| Compound | Symmetry | System | Theory | Remark | Result |
|---|---|---|---|---|---|
| neutral S atom interacting with a neutral V atom in vacuum | - | spin treatment: unrestricted, state: lowest found | scalar-relativistic r²SCAN | - | difference between the numbers of majority- and minority-spin electrons at 0.2 Å 3; difference between the numbers of majority- and minority-spin electrons at 0.25 Å 1; difference between the numbers of majority- and minority-spin electrons at 0.3 Å 1; difference between the numbers of majority- and minority-spin electrons at 0.35 Å 1; difference between the numbers of majority- and minority-spin electrons at 0.4 Å 1; difference between the numbers of majority- and minority-spin electrons at 0.45 Å 1 |
| In-Ga-Zn oxide (amorphous, 4:2:3 metal atomic ratio) | - | O atom (bonded to 2 In and 1 Ga; 3.70 Å from the defect) at an O vacancy holding one H (charge +1; as H on metal; the missing O was bonded to 2 In and 2 Zn; nearest metals In at 2.0 Å, Zn at 2.2 Å, In at 2.3 Å, Zn at 2.6 Å and In at 3.4 Å) | HSE06 on r²SCAN geometries | such values missed their lab check; a learned potential made the glass | ¹⁷O NMR quadrupolar coupling parameter C_Q -4.00 MHz |
| gaseous Zr(OH)3⁻ | - | singlet, anion of: trihydroxozirconium | ωB97X-D3(BJ) | - | ZPE 0.945 eV; smallest harmonic wavenumber 80 cm⁻¹; highest harmonic frequency ω$_{max}$ 3985 cm⁻¹ |
| organosilicate glass (SiCOH) in porous form (methyl:Si = 2:3, cell formula Si$_{27}$C$_{18}$O$_{45}$H$_{54}$) | - | one Ar atom, most favorable site in one cell, center to nearest glass atom 2.91 Å before insertion, shortest contact after insertion 3.00 Å for Ar–H, no thermal motion | r²SCAN+rVV10 | the glass is a bond-switching model | highest harmonic frequency of the guest (host atoms fixed) 40 cm⁻¹; 2nd highest harmonic eigenfrequency of the guest with the glass immobilised 40 cm⁻¹ |
| Sn(NMe2)4 adsorbed on α-quartz SiO2(0001) with 9.7 geminal silanols per nm² | - | associative (non-dissociative) adsorption at 0.70 nm⁻² | r²SCAN+rVV10 | this method missed its lab check; at best metastable, as a reacted form is lower in r2SCAN+rVV10 | binding energy to the surface (negative if bound) -1.02 eV |
| amorphous InGaZnO4 | - | O atom (bonded to 1 Ga and 2 Zn; 3.30 Å from the defect) at an O vacancy (charge +2; the missing O was bonded to 1 In and 2 Ga; nearest metals In at 2.1 Å, Ga at 2.6 Å, Ga at 2.7 Å, Ga at 2.8 Å and Zn at 3.0 Å) | LAK on r²SCAN geometries | such values missed their lab check; a learned potential made the glass; includes a lasting rearrangement of the glass | ¹⁷O NMR quadrupolar coupling parameter C_Q 4.52 MHz |
| amorphous HfO$_{2}$ with 6.7 OH/nm² | - | reaction O-H* + Ru(EtCp)2 → O-Ru(EtCp)* + EtCpH (Ru(EtCp)2 = bis(ethylcyclopentadienyl)ruthenium) at a full inhibitor layer of butanethiol (bound by BuSH + OH* → C4H9S* + H2O; 3.3 per nm²), A = 1.19 nm² per cell | r²SCAN+rVV10 | not checked against measurements; one patch of a glass that a learned potential made | energy change of reaction from isolated reactants to adsorbed products 0.49 eV |
| zinc-blende InAs | F-43m | B on As's site, charge -2, no free-carrier scattering, 1e20 defects/cm³, 300 K, relaxation-time approximation | HSE06 (partly with r²SCAN force constants) + T-matrix and Boltzmann transport | the same calculation in r2SCAN missed its lab check on dopants that give free carriers; the defect's scattering is probably a little low | ν at 50% cumulative κ$_{L}$ 1.0 THz; phonon mean free path at 50% cumulative thermal conductivity 470 nm |
| fluorinated rutile SnO2(110), with 4.7 terminal F and 4.7 bridging F per nm² | - | band of the skeletal bend at Sn bonded to two F and four O (mixed with the symmetric Sn-F stretch of F bonded to two Sn; 2 modes per cell), in-plane cell area of 1.3 nm² | DFT-PBEsol | such values missed their lab check in r2SCAN+rVV10 | harmonic band position averaged over modes with intensities as weights 450 cm⁻¹ |
| Al$_{2}$O$_{3}$ on (0001)-oriented Al$_{0.25}$Ga$_{0.75}$N | - | O atom (bonded to 3 Al at 1.78 to 1.86 Å; 5.3 Å from the defect's centre; 3.4 Å into the amorphous Al2O3 from the interface at the Ga face (0001) of Al0.25Ga0.75N) at an O vacancy (charge 0; 4.8 Å into the amorphous Al2O3 from the interface at the Ga face (0001) of Al0.25Ga0.75N) in a stack | HSE06 ΔSCF | atoms' shifts narrowly missed their lab check; one small model of the interface; the glass has partly ordered; atoms move off their sites | change in the same atom's O 1s binding energy on introducing the defect 0.17 eV |
| amorphous-phase AlN | - | reaction Al-N + H2O → Al-OH + H-N of one molecule with one Al-N bond, one reaction site selected for a low transition state, bond length 1.86 Å, 4 N on the attacked Al, 4 Al on the leaving N, angles to that bond at N of 86°, 107° and 162° | PBE0-D3(BJ) on r²SCAN+rVV10 geometries | a learned potential made the glass; the molecule falls apart with no barrier; the attacked bond doesn't fully break | theoretical E$_{g}$ (supercell, Γ, product state) 4.29 eV |
| gaseous BCl2(NCO)⁻ | - | doublet, anion of: dichloro(isocyanato)borane | ωB97X-D3(BJ) | - | B–Cl distance (center to ligand) 1.853 Å; interatomic distance d(B-N) 1.468 Å; Cl-B-Cl bond angle 113 degrees; angle subtended at B by Cl and N 113 degrees |